wurtzite InN, Ga$_{\mathrm{In}}$ defect, isotropic average, with 1e20 neutral defects per cm³
functional: PBEsol (partly with r²SCAN force constants) + T-matrix and Boltzmann transport
remark: the same calculation in r2SCAN missed its lab check; the host's gap nearly or wholly closes in this functional
relative reduction in κ$_{ph}$ (300 K): 35 %
excess thermal resistivity at 300 K: 4.8 m K/kW

(01$\bar{1}$1)-oriented Ni$_{2}$Al$_{3}$ surface (space group P$\bar{3}$m1), outer planes as cut: Al/Ni/Al/Al at depths of 0.0/0.5/0.9/1.9 Å, axes: 4.0 × 4.0 × 4.9 Å
functional: optB88-vdW//rev-vdW-DF2
remark: not checked against measurements
surface formation energy (at mid-range chemical potentials): 2.11 J m-2

NMe2Pr adsorbed on α-cristobalite SiO2(101) with 4.9 single silanols per nm², intact molecule, surface coverage 0.61 nm^-2
functional: RPBE-D3//r²SCAN+rVV10
remark: the same calculation in r2SCAN+rVV10 missed its lab check
electronic adsorption energy ΔE$_{ads}$, exothermic negative: -0.93 eV

amorphous ternary oxide containing gallium and zinc in a mole ratio of 1 to 5, Ga atom (bonded to 4 O at 1.78 to 1.97 Å), defect-free, melt-quenched sample 1
functional: r²SCAN with semicore states
remark: such values missed their lab check; a learned potential made the glass
⁷¹Ga quadrupole coupling constant (C_Q): 29.4 MHz

P substituting for Al at the Σ3 (111)[1-10] symmetric tilt grain boundary in CsCl-type NiAl, substituting for Al 1.8 Å from the boundary plane, one solute atom per 0.57 nm²
functional: r2SCAN
remark: not checked against measurements
energy change on moving the solute from a substitutional site in bulk NiAl to the segregation site: -0.61 eV

wurtzite Al0.67Sc0.33N with Zn on 8.33% of the cation sites and Hf on 8.33% of the cation sites, stress-free, one quasi-random Al24Sc16Hf4Zn4N48 cell, single domain
functional: r²SCAN+rVV10
remark: functionals disagree widely
clamped-ion piezoelectric constant e33: -0.52 C/m²
piezoelectric tensor component e33, internal-displacement contribution: 3.69 C/m²

zinc blende Si$_{0.5}$Ge$_{0.5}$, interstitial H diffusion, an ordered alloy, path: the lowest for long-range travel, charge +1
functional: r2SCAN
remark: not checked against measurements
activation energy for migration under hydrostatic strain, volume change -1.5%: 0.584 eV
activation energy for migration under hydrostatic strain, volume change +1.5%: 0.671 eV
migration energy at -2% biaxial strain in the (001) plane for the most favorable orientation: 0.541 eV
migration energy at +2% biaxial strain in the (001) plane for the most favorable orientation: 0.684 eV
migration energy at -1% strain under uniaxial stress along [110], most favorable orientation: 0.617 eV
migration energy at +1% strain under uniaxial stress along [110], most favorable orientation: 0.648 eV

OH-terminated α-Al$_{2}$O$_{3}$(0001) with 15.3 bridging OH nm⁻², band of the antisymmetric C-H stretch of CH3 bonded to Si (6 modes per cell) at the reacting site after the step O-H* + SiMe3Cl → O-SiMe3* + HCl, computational cell 1.4 nm² in area
functional: HSE06-D3(BJ)
remark: the product may have lower forms
mean length of the bonds involved in the stretch: 1.093 Å

body-centered cubic Nb, V$_{\mathrm{Nb}}$-mediated Ge$_{\mathrm{Nb}}$ diffusion, path: the lowest for long-range travel
functional: r2SCAN
remark: an unconfirmed saddle; the same calculation in PBEsol missed its lab check
migration volume (positive if pressure raises the barrier): 2.0 Å^3
dE_m/dε for in-plane biaxial strain, (110) plane (ε > 0 in tension, min. over orientations): -33 meV/%
highest slope of migration energy vs. tensile biaxial strain in the (110) plane among hop orientations: 12 meV/%
slope of the hopping barrier versus tensile strain for uniaxial loading along [100]: -7 meV/%

hydroxylated β-Ga$_{2}$O$_{3}$(010) with 5.8 terminal and 5.8 bridging OH/nm², reaction O-H* + O-Sn(NMe2)3* → (O)2Sn(NMe2)2* + HNMe2 (later ligand exchange; following O-H* + Sn(NMe2)4 → O-Sn(NMe2)3* + HNMe2; the grafted Sn is bonded to one O and one OH of the surface), slab model with a 1.37 nm² lateral cell
functional: rev-vdW-DF2//r²SCAN+rVV10
remark: r2SCAN+rVV10 missed its lab check on barriers; a higher saddle may lie on the way
activation barrier relative to the start of the reaction pathway: 0.22 eV
activation energy of the reverse reaction starting from the adsorbed products: 0.39 eV
overall kinetic barrier for reaction and desorption (largest cumulative climb between any state and a later one): 1.42 eV

amorphous In-Ga oxide (In:Ga = 2:1), metal with the most spin at an O vacancy (charge +1)
functional: r2SCAN
remark: not checked against measurements; a learned potential made the glass; this method's Ga and In couplings were 30 to 70% too small in two measured radicals; the isotropic part lacks core polarization; such forms are almost never the stable ones; most sites may ionize in a larger cell; some sites aren't minima in HSE06
isotropic ¹¹⁵In hyperfine coupling (mean over 9 sites where that is In): 2465 MHz
¹¹⁵In isotropic hyperfine parameter a$_{iso}$ (lower end of the range over 9 sites where that metal is In): 1479 MHz
¹¹⁵In contact hyperfine constant (max over sites where that atom is In, N = 9): 4152 MHz
scatter (1σ) of the isotropic ¹¹⁵In hyperfine coupling (over 9 sites where that is In): 938 MHz

molecular N$_{2}$ trapped interstitially in an amorphous In/Ga/Zn oxide, In:Ga:Zn = 4:2:3, at a void-edge site hosting molecular N$_{2}$ at q = 0, neither N coordinated to a metal, E$_{F}$ = E$_{C}$, N$_{2}$ gas reference
functional: HISS
remark: a learned potential made the glass; not checked against measurements; without dispersion; one site in one model
formation energy in charge state 0: 1.21 eV